DFT results

According to ωB97M-V//r2SCAN+rVV10, the reaction C2H3O2* + H* → AcOH at a full inhibitor layer of acetic acid (bound by AcOH + OH* → C2H3O2* + H2O; 3.4 per nm²) on amorphous SiO2 film surface with an areal OH density of 4.1/nm² (1.45 nm² cell) (remark: r2SCAN+rVV10 missed its lab check on layers' densities and losses; one patch of a glass that a learned potential made; the slab has a lower form) has an energy barrier of 1.59 eV, a ΔE_rxn to the adsorbed products of 0.87 eV, a ΔE_rxn (separated products) of 1.68 eV and a product desorption energy of 0.81 eV.